Computed values

Fe9Se7S (space group F-43m, #216) was studied in GGA-PBEsol (remark: doubtful), where its formation energy from the elements equals -0.24 eV per atom.